DFT results

Formula; Space group; System; Functional; Electron DP constant [eV]
Bi2 In1 Ni3 Y1 Zr2; Imm2; temperature: 900, bands: hse06, carriers: electrons, doping: 19; strained cells' levels (r²SCAN, without spin-orbit coupling); 0.7